1. NbRu5Si4 (P4/mmm): optB88-vdW atomic volume 13.4 Å³/atom